Computed values

With r2SCAN+rVV10, we obtain for the reaction Si-H* + ZrCl4 → Si-Cl* + ZrHCl3 (ligand's swap with surface hydrogen) on Si(100)-(2×1) with a monolayer of hydrogen (one H on every dimerized Si) (1.18 nm² supercell) a new Si-Cl bond length in the product of 2.08 Å. With r2SCAN+rVV10, we obtain for the etch step (*GeH)(*Si)2SiH + HCl(g) → (*GeH)(*Si)SiHCl + *SiH (HCl breaking the Si-Si back bond) on (100) surface of Si0.5Ge0.5 in the 2×1 reconstruction with one H at each end of every dimer (Si site, nearest neighbors before the step: H 1.49 Å, Si 2.35 Å, Si 2.36 Å, Ge 2.46 Å, bond broken: 2.36 Å, cell area: 1.22 nm²) (remark: one random arrangement of the alloy) a new Si-Cl bond length in the product of 2.08 Å and a new Si-H bond length in the product of 1.49 Å.